According to r2SCAN meta-GGA, interstitial H near the interface of amorphous Al2O3 on amorphous InGa3Zn2O8 (6.4 Å into the amorphous InGa3Zn2O8 from interface 1, bonded to 1 O at charge +1, bonded to 2 Zn at charge -1) (remark: one site in one model; shallow levels aren't counted) has a stable defect charge from VBM to CBM of amorphous InGa$_{3}$Zn$_{2}$O$_{8}$ of 1 e.
According to HSE06 hybrid DFT, O vacancy near the amorphous HfO$_{2}$/amorphous InGa$_{3}$Zn$_{2}$O$_{8}$ interface (3.0 Å into the amorphous HfO2 from interface 2, at a site bonded to 3 Hf) (remark: one site in one model; shallow levels aren't counted; a lower structure may be missing) has a stable defect charge from VBM to CBM of amorphous InGa$_{3}$Zn$_{2}$O$_{8}$ of 2 e.